Calculated properties

* Ge dangling bond with mixed back-bonding (two Si, one Ge) near SiO$_{2}$-covered relaxed Si$_{0.5}$Ge$_{0.5}$(001), 0.9 Å into the Si0.5Ge0.5 from interface 1: DFT-r2SCAN (remark: one site in one model; the same calculation in HSE06 failed its lab check on Si and SiC) ε(0/-1) − E$_{VBM}$, Si$_{0.5}$Ge$_{0.5}$ 0.09 eV
* H_i near the pseudomorphic Si$_{0.5}$Ge$_{0.5}$/Si(001) interface, 6.8 Å into the Si from interface 1, bonded to 2 Si at charge +1, bonded to 1 Si at charge -1: DFT-r2SCAN (remark: one site in one model; a metastable level in HSE06; the same calculation in HSE06 missed its lab check) ε(+1/0) − E$_{VBM}$, Si$_{0.5}$Ge$_{0.5}$ 0.12 eV, ε(0/-1) − E$_{VBM}$, Si$_{0.5}$Ge$_{0.5}$ 0.01 eV
* oxygen vacancy near the interface of a HfO$_{2}$/SiO$_{2}$ bilayer on (001)-oriented Si$_{0.5}$Ge$_{0.5}$ strained to the lattice parameter of Si, 0.1 Å into the amorphous SiO2 from interface 1, the upper (001) face of Si0.5Ge0.5 against SiO2, at a site bonded to 2 Si: DFT-HSE06 (remark: one site in one model; one charge is only metastable; not converged with the cell's size; this method missed its lab check) ε(0/-2) − E$_{VBM}$, Si$_{0.5}$Ge$_{0.5}$ 1.84 eV, E$_{c}$ − E(0/-2), Si$_{0.5}$Ge$_{0.5}$ -1.11 eV, E(0/-2) − E$_{V}$, with E$_{V}$ of amorphous SiO$_{2}$ 6.33 eV, E$_{c}$ − E(0/-2), amorphous SiO$_{2}$ 1.15 eV, E(0/-2) − E$_{V}$, with E$_{V}$ of amorphous HfO$_{2}$ 5.55 eV, E$_{c}$ − E(0/-2), amorphous HfO$_{2}$ 0.00 eV